V-Ir-Co-Ga compound VIrCoGa (space group #216), Pd<sub>Co</sub> defect, 1-in-8 replacement | DFT-r2SCAN | substitutional energy 0.33 eV
titanium tungsten nickel silicide TiWNi<sub>2</sub>Si<sub>2</sub> (space group #11), (010) slab, d<sub>slab</sub> = 3.6 Å | DFT-r2SCAN | vacuum work function 4.58 eV
MoGeO<sub>2</sub> (space group #166) | DFT-r2SCAN | DOS within ~0.2 eV of E<sub>F</sub> 0.327 states/eV per atom | mean carrier speed at the Fermi energy 6.541 10⁵ m/s
La3Pt2In3 (space group P-62m), Gd substituting for La, 1 in 9 | HSE12s | DOS within ~0.4 eV of E<sub>F</sub> 0.531 states/eV per atom | degree of spin polarisation around E<sub>F</sub> -0.67 % | total spin moment m<sub>s</sub> of the cell 7.332 Bohr magnetons | maximum local spin moment 7.152 Bohr magnetons